Q: What does HSE12 give for tetragonal MoNbV₂(110) in #123 (4.3-Å-thick slab)?
A: The work function is 4.5 eV.

Task: estimate the rVV10 result for Sb incorporated on the S sublattice (Sb_S) in rock-salt PbS (12.5% Sb-doped) (remark: doubtful).
Answer: net spin moment of the cell 0.108 μB and largest spin moment on one atom 0.029 μB

Task: estimate the PBEsol result for Pb incorporated on the In sublattice (Pb_In) (site 2 of 2) in trigonal ordered Sc₄.₅In₁.₅N in #164 (1 in every 6 substituted).
Answer: substitution energy 0.1 eV

Q: What does HISS give for a sheet of NbS2 in R3m (1 layer)?
A: The density of states within about 0.2 eV of the Fermi level is 0.496 states/eV per atom.

Q: What does PBEsol give for orthorhombic Ca₂Ge₃Ir₄Zn in #21?
A: The density of states within about 0.4 eV of the Fermi level is 0.376 states/eV per atom.

Task: estimate the PBEsol result for tetragonal ordered In₀.₄Al₀.₆Sb in #119.
Answer: volume 31 Å³/atom

Q: What does r2SCAN give for trigonal Ba₃O₉Sc₂W in #164?
A: The lattice constant a is 5.823 Å and the lattice constant c is 7.149 Å.

Q: What does HISS+SOC give for triclinic ordered MgPbSe₁.₅Te₀.₅(010) in #1 (8.3-Å-thick slab)?
A: The computed smallest direct gap is 1.861 eV.

Q: What does r2SCAN give for orthorhombic ordered Sn₀.₅Ge₀.₂₅Si₀.₂₅(100) in #40 (8.5 Å film with H-terminated surfaces)?
A: The surface energy relative to the bulk and H2 molecules is 0.199 J/m².

Task: estimate the SevenNet-l3i5 (machine-learned potential) result for the (100) surface of Sr2Pt2Sn in C2/c (9.8 Å film).
Answer: surface energy 0.5 J/m2

Task: estimate the WC result for the (110) surface of Au2AgZn in P4/mmm (4.2 Å film) (remark: doubtful: it includes the strain energy of another functional's geometry).
Answer: surface energy 1.3 J/m2

Q: What does PET-MAD-S 1.6 (machine-learned potential) give for the (100) surface of KLi2F3 in I4/mmm (3.8 Å film)?
A: The surface energy is 0.5 J/m2.

Task: estimate the HSE06 result for tetragonal SiW(110) in #129 (11.2-Å-thick slab).
Answer: work function 4.6 eV

Q: What does PET-MAD-S 1.6 (machine-learned potential) give for tetragonal AuCsH₃(100) in #139 (6.2-Å-thick slab)?
A: The surface energy is 0.2 J/m2.

Task: estimate the BEEF-vdW result for Ni incorporated on the Al sublattice (Ni_Al) (11-fold site) in trigonal Al₃Cu₂ in #164 (1 in every 18 substituted) (remark: doubtful).
Answer: substitution energy -0.8 eV

Task: estimate the HSE06+D3 result for a two-dimensional structure of triclinic ReTe₂ in #2 (layer count 1).
Answer: computed smallest direct gap 1.715 eV and hole mass (harmonic mean over directions) 0.965 m_e